First-principles data

Within HSE, Ba$_{2}$AcSbO$_{6}$ [No. 12] is found to have a computed band gap of 5.35 eV. PrNdCl$_{6}$ [No. 174] was studied in HSE (remark: 4f levels left out), where its computed band gap equals 5.62 eV. RhIrPt6 [C2/m] was studied in r²SCAN, where its computed band gap equals 0.00 eV. Within GW (G0W0 from r²SCAN), Ba3WO6 [C2/m] is found to have a computed band gap of 4.38 eV. Y$_{2}$BiSbO$_{8}$ [No. 65] was studied in HSE, where its computed band gap equals 1.94 eV. Within HSE, cubic Mn$_{3}$B$_{7}$O$_{13}$Cl is found to have a computed band gap of 5.37 eV. KCuHfF7 [Cmcm] was studied in HSE, where its computed band gap equals 5.02 eV. Within HSE, SrPt$_{2}$Bi$_{2}$ [No. 129] is found to have a computed band gap of 0.00 eV. In experiments on SrPt2Bi2 (P4/nmm), the band gap is 0 eV (CaBe2Ge2 type, a metal, no gap). CsZnCmS$_{3}$ [No. 63] was studied in HSE, where its computed band gap equals 3.56 eV. BaMnN$_{2}$ [No. 64] was studied in r²SCAN, where its computed band gap equals 0.00 eV. Li$_{4}$SrN$_{2}$ [No. 141] was studied in HSE, where its computed band gap equals 1.83 eV. NaAg$_{2}$LaCl$_{6}$ [No. 148] was studied in HSE, where its computed band gap equals 4.80 eV. ErSF [No. 129] was studied in HSE (remark: 4f levels left out), where its computed band gap equals 2.24 eV. Sc$_{3}$PtGa$_{3}$ [No. 12] was studied in r²SCAN, where its computed band gap equals 0.00 eV. Rb$_{2}$KYF$_{6}$ [No. 14] was studied in HSE, where its computed band gap equals 8.64 eV. Nb$_{4}$ZnGeC$_{2}$ [No. 187] was studied in r²SCAN, where its computed band gap equals 0.00 eV.